Computed values

Crystal & Symmetry & System & Theory & Remark & Result & observed \\
\hline
A15 AlMo3 & Pm-3n, No. 223 & - & RPBE & - & lattice constant a 4.9913 Å & a = 4.95 Å (A15) \\
AlN & P63mc & wurtzite structure, in hydrostatic tension & HSE06 on r²SCAN geometries & on a coarse k-mesh that may miss the band edges & band gap (at r2SCAN's highest stress) 2.27 eV & - \\
4H-SiC & P63mc & vacancy of C next to a vacancy of C, 4H polytype, charge -1, spin 1/2, on the quasi-cubic site of C and the quasi-cubic site of C, about C1 symmetry, nucleus: C with 4 Si at 1.86 to 1.89 Å, 4.79 Å from the atom with the most spin & PBEsol on HSE06 geometries & - & isotropic ¹³C hyperfine coupling a 19.0 MHz; axial ¹³C hyperfine coupling b (A∥ = a + 2b) 2.36 MHz; net spin on the atom (in its Voronoi cell) 0.029 electrons & - \\
O2/RuAl(100) (Al-terminated) & - & - & RPBE//rev-vdW-DF2 & the same calculation in rev-vdW-DF2 missed its lab check on binding energies & harmonic free energy of adsorption at 10 Pa (200 °C) -1.72 eV; harmonic free energy of adsorption at 10 Pa (300 °C) -1.49 eV; harmonic free energy of adsorption at 10 Pa (400 °C) -1.25 eV & - \\
reaction Si(CH3)2(N(CH3)2)* → Si(CH3)(N(CH3)2)* + CH3* on Mo(110) & - & - & harmonic transition-state theory on r²SCAN+rVV10//rev-vdW-DF2 & the same calculation in rev-vdW-DF2 missed its lab check on barriers & log10 of the forward rate constant in s⁻¹ (200 °C) 6.9; log10 of the forward rate constant in s⁻¹ (300 °C) 8.0; log10 of the forward rate constant in s⁻¹ (400 °C) 8.7; log10 of the backward rate constant in s⁻¹ (300 °C, per site at unit coverages) 2.9 & - \\
β-Si3N4(0001) with 6.0 NH2 and 6.0 NH per nm² & - & C atom (in C7H9Ru; bonded to H, 2 C and Ru; one of 4 alike) of the adsorbed product of the step N-H* + Ru(EtCp)2 → N-Ru(EtCp)* + EtCpH, coverage 0.67 per nm² & r²SCAN ΔSCF on r²SCAN+rVV10 geometries & not checked against measurements; the product may have lower forms & core-level C 1s binding-energy shift (relative to C bonded to H, 2 C and Ru in gaseous Ru(EtCp)2, 1.43, 1.43 and 2.18 Å from its heavy neighbours) -1.14 eV; initial-state part of the C 1s shift (relative to C bonded to H, 2 C and Ru in gaseous Ru(EtCp)2, 1.43, 1.43 and 2.18 Å from its heavy neighbours) -0.28 eV; final-state (screening) part of the C 1s shift (relative to C bonded to H, 2 C and Ru in gaseous Ru(EtCp)2, 1.43, 1.43 and 2.18 Å from its heavy neighbours) -0.86 eV & - \\
amorphous TiO2 with 4.1 OH/nm² & - & H2 adsorbed on a full inhibitor layer of butylphosphonic acid (bound by BuPO3H2 + OH* → PC4H10O3* + H2O; 3.4 per nm²), 1.46 nm² supercell & r²SCAN+rVV10 & one patch of a glass that a learned potential made & shortest distance from the molecule's H to the surface's O 2.56 Å; net Bader charge of the adsorbed molecule 0.00 e & - \\
amorphous mixed oxide of indium, gallium and zinc in the atomic proportions 2:1:3 & - & O atom (bonded to 2 In and 1 Zn; to 3 In and 1 Zn without the defect; 2.72 Å from the defect) at an O vacancy (charge 0; the missing O was bonded to 1 In and 2 Zn; nearest metals In at 1.2 Å, Zn at 2.3 Å, Zn at 2.4 Å, In at 3.0 Å and Zn at 3.1 Å) & DFT-r2SCAN & not checked against measurements; a learned potential made the glass; includes a lasting rearrangement of the glass; with the core hole its sign may differ & initial-state O 1s binding-energy shift (relative to its element's mean in the defect-free film) 0.28 eV; initial-state O 1s binding-energy shift (relative to the same atom without the defect) 0.06 eV & - \\
monoclinic (P21/c) HfO2 with La on 6.25% of the cation sites and compensating vacancies on 1.56% of the O sites & - & stress-free, one quasi-random Hf30La2O63 cell & r²SCAN+rVV10 & - & density 9.907 g/cm³; effective polar phonon frequency 331 cm-1 & - \\
amorphous Al2O3 with 7.2 OH per nm² & - & reaction O-H* + HfCl4 → O-HfCl3* + HCl at a full inhibitor layer of bis(dimethylamino)dimethylsilane (bound by SiMe2(NMe2)2 + H* → SiC4H12N* + C2H7N; 1.8 per nm²), less one molecule per cell,, 1.11 nm² cell & rev-vdW-DF2//r²SCAN+rVV10 & not checked against measurements; one patch of a glass that a learned potential made; the slab has a lower form & transition-state energy (relative to the separated reactants) -1.31 eV; activation barrier (from the adsorbed state) 0.94 eV; shift of the transition-state energy by the inhibitor (inhibited less uninhibited surface, each at its best site) 0.01 eV; reaction energy (from the separated reactants to the adsorbed products) -1.42 eV; reaction energy (from the separated reactants to the separated products) -1.21 eV & - \\
cubic ZrC (zirconium carbide) & Fm-3m, No. 225 & vacancy-mediated Ru diffusion, C-site species + V_C pair, chemical-potential range cut off by elemental precipitation or spontaneous vacancies, stability against other compounds not imposed & DFT-r2SCAN & this method missed its lab check; diffusion in real samples may be far faster & activation energy of diffusion with equilibrium vacancies (Zr-rich) 1.78 eV; activation energy of diffusion with equilibrium vacancies (C-rich) 2.92 eV & - \\
second intermediate in the aqueous cleavage of the Si-F bond of Si(OSiH3)(OH)2-F (a cluster model of fluorinated SiO2) by acid hydrolysis with H3O⁺ & - & 3 further explicit waters, etchant at 1 mol/L, associative path; at this point: adduct & B3LYP-D4/C-PCM & - & Si-F distance (bond to the leaving group) 1.731 Å & - \\
H-passivated Si(100)-2×1 with each dimer atom bonded to one H & - & reaction Si-H* + SiH3(NSi2H6) → Si-SiH3* + disilazane, at a gas pressure of 10 Pa, in a 1.18 nm² simulation cell & transition-state theory on r²SCAN+rVV10 & this method missed its lab check on sticking probabilities & log10 of the net rate per site in s⁻¹, ignoring competing reactions (150 °C) -17.3; log10 of the net rate per site in s⁻¹, ignoring competing reactions (250 °C) -14.2; log10 of the net rate per site in s⁻¹, ignoring competing reactions (350 °C) -12.0; log10 of the net rate per site in s⁻¹, ignoring competing reactions (450 °C) -10.5 & - \\
free pair of neutral niobium and osmium atoms & - & CM-frame energies, classical scattering off the repulsive wall of the lowest electronic state found & scalar-relativistic ωB97M-V & not checked against measurements & momentum-transfer cross section (at 100 eV) 4.69 Å²; momentum-transfer cross section (at 300 eV) 3.23 Å²; momentum-transfer cross section (at 1000 eV) 1.93 Å²; momentum-transfer cross section (at 3000 eV) 1.08 Å² & - \\
Sn on Ga's site with added H near the interface of amorphous SiO2 on amorphous InGaZnO4 (model 2) & - & 6.3 Å into the amorphous InGaZnO4 from interface 1 & DFT-HSE06 & one site in one model; not checked against measurements & binding energy (positive if bound) relative to a free H atom (Fermi level at the VBM of amorphous InGaZnO4) 5.76 eV; binding energy (positive if bound) relative to a free H atom (Fermi level at mid-gap of amorphous InGaZnO4) 4.44 eV; binding energy (positive if bound) relative to a free H atom (Fermi level at the CBM of amorphous InGaZnO4) 3.13 eV & - \\
reaction Ru(CH2CHCHCH2)(PhEt)* + O* → Ru(CH2CHCHCH2)* + cyclo[C(CH2CH3)CH(O)CHCHCHCH]* on Ru(10-15) & - & PhEt: ethylbenzene & harmonic transition-state theory on r²SCAN+rVV10//rev-vdW-DF2 & the same calculation in rev-vdW-DF2 missed its lab check on barriers; the path may rise further; a much lower path may exist; only an estimate, as no saddle converged & log10 of the forward rate constant in s⁻¹ (200 °C, per site at unit coverages) -23.7; log10 of the forward rate constant in s⁻¹ (300 °C, per site at unit coverages) -17.9; log10 of the forward rate constant in s⁻¹ (400 °C, per site at unit coverages) -13.8; log10 of the backward rate constant in s⁻¹ (300 °C, per site at unit coverages) -18.2 & - \\
trigonal Ta2C (tantalum carbide) & P-3m1, No. 164 & vacancy-mediated W diffusion, replacing tantalum, with a tantalum-site vacancy as its partner & DFT-r2SCAN & - & magnetic moment of W (at the transition state) 0.0 μB; relaxation volume (at the transition state) -4.0 Å³; shortest W-Ta distance (at the transition state) 2.71 Å; shortest W-C distance (at the transition state) 2.89 Å & - \\
amorphous InGaZnO4 of low density (4.75 g/cm³) & - & O atom (neighbours In at 2.06 Å (which has 4 O), In at 2.16 Å (5 O), Zn at 2.16 Å (4 O), In at 2.34 Å (6 O); 2.42 Å from the defect) at an O vacancy (charge +2; the missing O was bonded to 2 In and 2 Zn; nearest metals Zn at 1.9 Å, Zn at 2.3 Å, In at 2.3 Å, In at 3.0 Å and Zn at 3.3 Å) & HSE06 ΔSCF on r²SCAN geometries & not checked against measurements; a learned potential made the glass; the structure isn't a minimum in HSE06; includes a lasting rearrangement of the glass; without the cell's charged background, about 0.2 eV higher per unit of positive charge & core-level O 1s binding-energy shift (relative to its element's mean in the defect-free film) -0.02 eV & - \\
[Mn(O2)(H2O)4]+ in water & - & distorted octahedral, quintet, ligand bound by 2 O; ligand, in any protonation state: peroxide & ωB97M-V/SMD//B3LYP-D4 with no outer waters & spin-contaminated & intrinsic atomic orbital charge on Mn 1.53 e; intrinsic atomic orbital charge on the O2 ligand -0.94 e; mean intrinsic atomic orbital charge per water ligand 0.10 e; intrinsic atomic orbital charge on the most positive H 0.445 e; spin population on Mn 4.26 & - \\
gas-phase negative ion formation via e⁻ + MoHF3 → MoF3 + H⁻ & - & - & ωB97M-V//ωB97X-D3(BJ) & not checked against measurements & thermochemical threshold energy at 0 K 1.67 eV & - \\
(Ca + Ta)-doped rutile TiO2 (8-f.u. cell, Ti sites substituted with 1 Ca and 2 Ta) & - & clamped single-domain crystal at 0 K, lowest-energy atomic arrangement found, optimized at zero stress, space group Cm, referred to ideal rutile axes a ≤ b & DFT (LDA) & the same calculation in r2SCAN+rVV10 missed its lab check; the cell is polar, so this may be a frozen ferroelectric's response; undoped rutile TiO2 comes out much too soft & mean static permittivity 84.4; static permittivity along a 89.7; static permittivity along b 89.7; static permittivity along c 73.9 & - \\
methylated amorphous SiO2 (a model of SiOCH), with 2.8 Si-CH3 and 1.4 OH per nm² & - & tetrakis(ethylmethylamido)hafnium adsorbed, 1.45 nm² cell & transition-state theory on r²SCAN+rVV10 & not checked against measurements; one patch of a glass that a learned potential made; the slab may have a lower form & Arrhenius activation energy of molecular desorption (250 °C) 1.00 eV; log10 of the prefactor of molecular desorption in s⁻¹ (250 °C) 20.4; log10 of the rate constant of molecular desorption in s⁻¹ (150 °C) 8.4; log10 of the rate constant of molecular desorption in s⁻¹ (250 °C) 10.7; log10 of the rate constant of molecular desorption in s⁻¹ (350 °C) 12.3 & - \\
vacuum-separated ZrO2 (110) slab containing 8 cation planes and constructed from the cubic structure (space group Fm-3m) & - & double-sided H2O adsorption, 3 per side per 36 Å² cell & r²SCAN+rVV10 & not checked against measurements; the film left that phase as it relaxed, and what it became depends on the search & change from the bulk in the spacing between cation layers 1 and 2 (counted from the surface, mean of both faces) -3.9 %; change from the bulk in the spacing between cation layers 2 and 3 (counted from the surface, mean of both faces) 7.7 %; change from the bulk in the spacing between cation layers 3 and 4 (counted from the surface, mean of both faces) 1.2 %; change from the bulk in the spacing between cation layers 4 and 5 (counted from the surface, mean of both faces) 4.2 % & - \\
H-covered Si(001)-2×1 & - & reaction GeH4(g) + H* → GeH3* + H2(g) (exchange with a surface group; the molecule's Ge atom gives one of its own H atoms to the leaving group, and takes the surface's) at a surface Ge atom next to Si, 2.36 nm² cell & r²SCAN+rVV10 & not checked against measurements & adsorption energy before reaction (negative if bound) -0.19 eV; reaction energy (from the separated reactants to the separated products) -0.42 eV; reaction energy (from the separated reactants to the adsorbed products, before desorption) -0.44 eV; desorption energy of the gaseous product 0.02 eV & - \\
gaseous cyclo[CH(CH3)CH2CH2CH2CH2CH2] & - & - & PBE0-D3(BJ) & - & dipole moment 0.13 D; HOMO energy -8.20 eV; theoretical HOMO-LUMO gap 8.07 eV; zero-point energy 520.7 kJ/mol; standard entropy at 298 K 340 J/(mol K) & - \\
amorphous Ga2O3 (a-Ga2O3) & - & Ga atom (bonded to 6 O; 3.57 Å from the defect) at interstitial H (charge -1; as a hydroxyl; nearest metals Ga at 2.5 Å, Ga at 2.5 Å, Ga at 2.6 Å, Ga at 2.7 Å and Ga at 2.7 Å) & HSE06 on r²SCAN geometries & such values missed their lab check; a learned potential made the glass; metals trap two of the electrons, and in HSE06 such forms are almost never as stable as charge +1; includes a lasting rearrangement of the glass & quadrupole coupling C_Q of ⁷¹Ga -7.5 MHz & - \\
cubic BAs & F-43m, No. 216 & point defect Cl_As & DD-RSH-CAM & - & distance from the Cl atom to its nearest neighbour, B (charge +2) 2.20 Å; displacement of the Cl atom from the lattice site (charge +2) 0.08 Å; distance from the Cl atom to its nearest neighbour, B (charge 0) 1.97 Å; displacement of the Cl atom from the lattice site (charge 0) 0.33 Å & - \\
cyclo[CH2CH2CH2CH2CHCH]_ads → cyclo[CH2CH2CH2CHCHCH]_ads + H_ads at the tungsten (110) surface & - & - & RPBE//rev-vdW-DF2 & not checked against measurements & reaction energy (each species adsorbed separately) -0.29 eV & - \\
Ruddlesden-Popper Sr3Ti2O7 with 1 La for Sr and 1 Na for Sr in 2 formula units & - & lowest arrangement found, stress-free, space group P1, the ideal Ruddlesden-Popper cell's axes a ≤ b, single domain at 0 K and fixed strain & r²SCAN+rVV10 with PBEsol's Born charges and ε∞ & this method missed its lab check; the cell is polar, so this may be a frozen ferroelectric's response & mean static permittivity 83.8; static permittivity along a 109; static permittivity along b 121; static permittivity along c 21.5 & - \\
O migration toward the Si-terminated (110) face of Mo3Si from below & - & subsurface (up to 2.15 Å deep) → surface, most stable site of each, for the weakest-bound O at 4.4 atoms/nm² (3/cell), others still adsorbed & BEEF-vdW on rescaled rev-vdW-DF2 geometries & not checked against measurements; a host atom moved far off its site; the saddle leads to a state with a displaced host atom & overall barrier (without zero-point energy) 0.04 eV & - \\
the gas-phase dissociative ionization e⁻ + SiHF2I → SiF2I⁺ + H + 2 e⁻ & - & - & ωB97M-V//ωB97X-D3(BJ) & not checked against measurements & thermochemical threshold energy at 0 K 12.03 eV & - \\
pristine Cu(111) & - & inhibitor layer of imidazole (bound by imidazole → C3H3N2* + ½ H2), 1.48 nm² surface unit cell, packing density 0.7 molecules/nm² & r²SCAN+rVV10 & - & mean length of the C-Cu bonds to the surface 2.04 Å; mean length of the N-Cu bonds to the surface 1.97 Å; mean Bader charge of a molecule's largest adsorbed fragment -0.36 e; change in the cell's dipole moment from the uninhibited surface (positive if its positive end points outward) 0.71 e Å & - \\